DFT results

## the gas-phase dissociation Ni(CO)3(SMe2)⁺ → Ni(CO)3⁺ + Me2S
ωB97M-V//ωB97X-D3(BJ) results
remark: not checked against measurements; far from the other functionals; the double hybrid and the other functionals disagree
dissociation energy at 0 K: 1.50 eV

## gas-phase dissociation Co(tBu-dad)⁺ → Co + tBu-dad⁺, tBu-dad: 1,4-di-tert-butyl-1,4-diazabutadiene
ωB97M-V//ωB97X-D3(BJ) results
remark: not checked against measurements
dissociation energy at 0 K: 5.23 eV

## the gas-phase dissociation VO(OiPr)3⁻ → V(OiPr)3⁻ + O
ωB97M-V//ωB97X-D3(BJ) results
remark: not checked against measurements
dissociation energy at 0 K: 6.61 eV

## the gas-phase dissociation TaCl2⁻ → TaCl⁻ + Cl
ωB97M-V//ωB97X-D3(BJ) results
remark: not checked against measurements; includes a large, rough spin-orbit shift; a ground state's spin is unsure
dissociation energy at 0 K: 5.49 eV

## gas-phase decomposition of the C2HF⁻ anion to CH⁻ and neutral CF, parent molecule: fluoroacetylene
ωB97M-V//ωB97X-D3(BJ) results
remark: not checked against measurements; the ion is at best metastable
dissociation energy at 0 K: 5.95 eV

## the gas-phase dissociation SiF3(OiPr)⁺ → SiF2(OiPr)⁺ + F
ωB97M-V//ωB97X-D3(BJ) results
remark: not checked against measurements
dissociation energy at 0 K: 4.11 eV

## gas-phase dissociation HfCp(NMe2)⁺ (rearranged) → HfCp + NMe2⁺
ωB97M-V//ωB97X-D3(BJ) results
remark: not checked against measurements; a ground state's spin is unsure; the ion is taken intact, though it has a lower isomer
dissociation energy at 0 K: 7.13 eV

## the gas-phase dissociation SiH2F2⁺ → SiH2F⁺ + F
ωB97M-V//ωB97X-D3(BJ) results
remark: not checked against measurements
dissociation energy at 0 K: 2.73 eV

## the gas-phase dissociation BH(CO)⁻ → BH⁻ + CO
ωB97M-V//ωB97X-D3(BJ) results
remark: not checked against measurements
dissociation energy at 0 K: 2.84 eV

## gas-phase dissociation Mg(CF3)2⁺ (rearranged) → Mg(CF3) + CF3⁺
ωB97M-V//ωB97X-D3(BJ) results
remark: not checked against measurements
dissociation energy at 0 K: 2.34 eV

## dissociation of SrCl⁺ in vacuum into a neutral strontium atom and a singly charged chlorine cation
ωB97M-V//ωB97X-D3(BJ) results
remark: not checked against measurements
dissociation energy at 0 K: 11.64 eV

## the gas-phase dissociation Hf(OMe)4(AsH3)⁺ (rearranged) → Hf(OMe)4 + AsH3⁺
ωB97M-V//ωB97X-D3(BJ) results
remark: not checked against measurements
dissociation energy at 0 K: 2.50 eV

## gas-phase dissociation MgHEt⁺ → MgH⁺ + C2H5
ωB97M-V//ωB97X-D3(BJ) results
remark: not checked against measurements
dissociation energy at 0 K: 1.32 eV

## the gas-phase dissociation Mg(tBu)Cl⁻ → Mg(tBu)⁻ + Cl
ωB97M-V//ωB97X-D3(BJ) results
remark: not checked against measurements
dissociation energy at 0 K: 4.45 eV

## dissociation of GaCl2(OH2)⁺ into GaCl2 and H2O⁺ in the gas phase
ωB97M-V//ωB97X-D3(BJ) results
remark: not checked against measurements
dissociation energy at 0 K: 6.10 eV

## gas-phase dissociation nPrCHO⁺ → nPr + HCO⁺, parent molecule: butanal
ωB97M-V//ωB97X-D3(BJ) results
remark: not checked against measurements
dissociation energy at 0 K: 2.03 eV

## gas-phase dissociation TiCl4(NMe3)⁺ (in loosely held pieces) → TiCl4 + NMe3⁺
ωB97M-V//ωB97X-D3(BJ) results
remark: not checked against measurements
dissociation energy at 0 K: 0.31 eV

## gas-phase dissociation MgCl(OSiMe3)⁺ → MgCl + OSiMe3⁺ (rearranged)
ωB97M-V//ωB97X-D3(BJ) results
remark: not checked against measurements
dissociation energy at 0 K: 1.95 eV

## gas-phase release of a singly charged hydrogen cation from GeH(NH2)⁺ to form Ge(NH2)
ωB97M-V//ωB97X-D3(BJ) results
remark: not checked against measurements
dissociation energy at 0 K: 7.66 eV

## reaction CH2SH⁺(g) → HSCH⁺(g) + H(g), parent molecule: sulfanylmethyl radical
ωB97M-V//ωB97X-D3(BJ) results
remark: not checked against measurements
dissociation energy at 0 K: 4.87 eV

## dissociation of GeBr⁺ in vacuum into a neutral germanium atom and a singly charged bromine cation
ωB97M-V//ωB97X-D3(BJ) results
remark: not checked against measurements; an atom's spin-orbit lowering may be too small
dissociation energy at 0 K: 7.88 eV

## the gas-phase dissociation AlCl(OH)2⁻ → AlCl(OH) + OH⁻
ωB97M-V//ωB97X-D3(BJ) results
remark: not checked against measurements
dissociation energy at 0 K: 4.13 eV

## gas-phase decomposition of the GaCl(NH2)⁻ anion to NH2⁻ and neutral GaCl
ωB97M-V//ωB97X-D3(BJ) results
remark: not checked against measurements
dissociation energy at 0 K: 2.96 eV

## gas-phase dissociation SnMe3(iPr)⁺ → SnMe3⁺ + iPr
ωB97M-V//ωB97X-D3(BJ) results
remark: not checked against measurements
dissociation energy at 0 K: 1.16 eV